Formula	Case	Method	Remark	E_seg at the most stable site vs. the same site type in bulk Al₃Sc (negative if bound) [eV]
Ti substituting for Al at the Σ3 (112)[1-10] symmetric tilt grain boundary in L12 Al3Sc	0.61 solute atoms per nm²	DFT (PBEsol)	not checked against measurements	-1.25